With DFT (r2SCAN), we obtain for MnV2O7 (space group R-3) a highest magnetic moment on any atom of 2.43 μB, a saturation magnetization of 0.00 T and an energy change from FM to the most stable non-FM ordering of -1 meV per magnetic atom. Calculations on Fe₅HfS₈ (space group R3̄m) with DFT (r2SCAN) yield a highest magnetic moment on any atom of 3.39 μB, a saturation magnetization of 0.10 T, an absolute value of the spin polarization at EF of 7 % and an energy change from FM to the most stable non-FM ordering of -276 meV per magnetic atom.